compound, case, functional, remark, result
"initially bare wurtzite ZnO(10-10), after adsorbing 3.0 HCl per nm²", 1.34 nm² cell, r2SCAN+rVV10, -, Q_Bader (mean) of added H bound to 1 O 0.60 e; average H–O distance for added H with 1 bonded O neighbours 0.972 Å
originally pristine α-quartz SiO2(0001) siloxane surface that has adsorbed 4.9 HF per square nanometer, cell area 1.44 nm², r2SCAN+rVV10, "a rebuilt layer, which a real surface needn't reach", Q_Bader (mean) of added F bound to 1 Si -0.86 e; average F–Si distance for added F with 1 bonded Si neighbours 1.577 Å
"initially bare amorphous InGaZnO4, after adsorbing 7.7 HBr per nm²", 1.16 nm² cell, r2SCAN+rVV10, "a rebuilt layer, which a real surface needn't reach; one patch of a glass that a learned potential made", Q_Bader (mean) of added H bound to 1 O 0.61 e; average H–O distance for added H with 1 bonded O neighbours 0.979 Å
"initially bare monoclinic ZrO2(-111), after adsorbing 5.3 HF per nm²", 1.33 nm² cell, r2SCAN+rVV10, "a rebuilt layer, which a real surface needn't reach", Q_Bader (mean) of added H bound to 1 O 0.64 e; average H–O distance for added H with 1 bonded O neighbours 0.977 Å
"HCl/a-Al2O3 (coverage 9.9 nm⁻², clean starting surface)", cell area 1.11 nm², r2SCAN+rVV10, "a rebuilt layer, which a real surface needn't reach; one patch of a glass that a learned potential made", Q_Bader (mean) of added Cl bound to 1 Al -0.82 e; average Cl–Al distance for added Cl with 1 bonded Al neighbours 2.132 Å
"initially bare Cu(110), after adsorbing 11.2 S per nm²", 0.72 nm² cell, r2SCAN+rVV10, "a rebuilt layer, which a real surface needn't reach", Q_Bader (mean) of added S bound to 4 Cu -0.68 e; average S–Cu distance for added S with 4 bonded Cu neighbours 2.261 Å
"Si(110), with one H on each top Si atom, after adsorbing 4.8 HF per nm²", 1.25 nm² cell, r2SCAN+rVV10, "a rebuilt layer, which a real surface needn't reach", Q_Bader (mean) of added H bound to 1 Si -0.67 e; average H–Si distance for added H with 1 bonded Si neighbours 1.484 Å
"NiSi(010) (Pnma, b < a and b < c) with 3.5 F atoms per nm² adsorbed on the clean surface", cell area 1.13 nm², r2SCAN+rVV10, the starting surface has a lower form, Q_Bader (mean) of added F bound to 1 Si -0.87 e; average F–Si distance for added F with 1 bonded Si neighbours 1.599 Å
monolayer MoS2 with F_S substitutions at a density of 11.5 nm⁻², cell area 1.40 nm², r2SCAN+rVV10, -, Q_Bader (mean) of added F bound to 3 Mo -0.74 e; average F–Mo distance for added F with 3 bonded Mo neighbours 2.247 Å
"HCl/hydroxylated β-Ga2O3(010) (HCl coverage 4.4 nm⁻², initial terminal OH 5.8 nm⁻², initial bridging OH 5.8 nm⁻²)", cell area 1.37 nm², r2SCAN+rVV10, -, Q_Bader (mean) of added H bound to 1 O 0.64 e; average H–O distance for added H with 1 bonded O neighbours 0.993 Å
hydroxylated anatase TiO2 (001) (4.7 terminal OH nm⁻²) loaded with 6.2 HCl nm⁻², cell area 1.28 nm², r2SCAN+rVV10, -, Q_Bader (mean) of added Cl bound to 1 Ti -0.67 e; average Cl–Ti distance for added Cl with 1 bonded Ti neighbours 2.493 Å
previously adsorbate-free (110) face of InP loaded with 0.7 HF per square nanometer, cell area 1.47 nm², r2SCAN+rVV10, -, Q_Bader (mean) of added H bound to 1 P -0.48 e; average H–P distance for added H with 1 bonded P neighbours 1.416 Å